First-principles data

## Cu<sub>6</sub>InO<sub>8</sub>Cl (Fm-3m, no. 225)
DFT (r2SCAN) results
permittivity at 633 nm (ε1): 6.3
permittivity at 633 nm (ε2): 5.7